Computed values

Task: estimate the r2SCAN result for SnPbFeTaO₆ (space group F4̄3m, No. 216) (remark: not the ground state; doubtful: it includes the strain energy of another functional's geometry).
Answer: energy of mixing from Pb2FeTaO6 and Sn2FeTaO6 in the Fm-3m structure 0.061 meV/atom